Simulation summary

Compound  Space group  Method  Remark  E_form [eV/atom]
tetragonal BaAgZn6  P4/mmm, #123  PET-OMat-S (machine-learned potential)  -  -0.10
orthorhombic Sr2GaSn  Amm2, #38  HSE06  doubtful: it includes the strain energy of another functional's geometry  -0.61
tetragonal CdZnO2  P-4m2, #115  LDA  -  -1.42
monoclinic LaY3Rh4  Cm, #8  PBEsol  -  -0.71
tetragonal CaSnS2  P4/mmm, #123  PBEsol  -  -1.34
monoclinic HfWTi2Si4  Pm, #6  HSE06  -  -0.59
tetragonal Sc2AgAl  P4/mmm, #123  AM05  -  -0.37
tetragonal Zr2Pt2GaSb  I-42d, #122  PBEsol  -  -1.02
monoclinic Cd3BiBr2Cl  Pm, #6  PBEsol  -  -0.56
monoclinic Al2Ga2TeSSe4  Pm, #6  HSE06+D3(BJ)  -  -0.78
orthorhombic Mg2CdZnSe4  Amm2, #38  AM05  -  -0.89
Ti3Si  Pm-3n  PET-OMat-S (machine-learned potential)  -  -0.45